Computed values

Q: What does HSE06 give for Ga on Zr's site next to Ge on Zr's site in monoclinic ZrO2 in P21/c (charge 0, spin 1/2, about C1 symmetry, nucleus: Zr with 7 O at 2.02 to 2.37 Å, 2.37 Å from the atom with the most spin) (remark: a lower, rearranged state exists; the isotropic part is numerically unsure by about 3 MHz; the isotropic part lacks core polarization)?
A: The A(⁹¹Zr) principal value (smallest in magnitude) is -3.31 MHz, the A(⁹¹Zr) principal value (middle in magnitude) is -3.40 MHz and the largest-magnitude principal value of the ⁹¹Zr hyperfine tensor is -10.1 MHz.

Q: What does HSE06 give for Co on Hf's site in HfZrO4 in Pc (polar orthorhombic phase, Hf and Zr in alternate (001) planes, charge -2, spin 3/2, about C1 symmetry, nucleus: Zr with 7 O at 1.98 to 2.29 Å, 3.6 Å from the atom with the most spin) (remark: hardly checked against measurements for such a metal; the isotropic part is numerically unsure by about 3 MHz; the isotropic part lacks core polarization)?
A: The A(⁹¹Zr) principal value (smallest in magnitude) is -0.19 MHz, the A(⁹¹Zr) principal value (middle in magnitude) is -0.59 MHz and the largest-magnitude principal value of the ⁹¹Zr hyperfine tensor is -0.87 MHz.

Task: estimate the HSE06 result for a complex of substitutional Zr on the Al site and substitutional Zr on the Al site in wurtzite aluminum nitride (charge -1, spin 1/2, about Cs symmetry, nucleus: Zr with 5 N at 2.10 to 2.79 Å, part of the defect, 2.79 Å from the atom with the most spin) (remark: hardly checked against measurements for such a metal; much of the isotropic part may be the PAW potential's error; the isotropic part is numerically unsure by about 3 MHz; the orbital term is left out, and may be large; the isotropic part lacks core polarization).
Answer: A(⁹¹Zr) principal value (smallest in magnitude) -6.05 MHz, A(⁹¹Zr) principal value (middle in magnitude) 6.94 MHz and largest-magnitude principal value of the ⁹¹Zr hyperfine tensor -42.0 MHz

Q: What does HSE06 give for Si on Hf's site next to Zr on Hf's site in monoclinic HfO2 in P21/c (charge +1, spin 1/2, about C1 symmetry, nucleus: Zr with 7 O at 2.01 to 2.52 Å, part of the defect, 4.1 Å from the atom with the most spin) (remark: the isotropic part is numerically unsure by about 3 MHz; the isotropic part lacks core polarization)?
A: The A(⁹¹Zr) principal value (smallest in magnitude) is 0.81 MHz, the A(⁹¹Zr) principal value (middle in magnitude) is 0.88 MHz and the largest-magnitude principal value of the ⁹¹Zr hyperfine tensor is -1.05 MHz.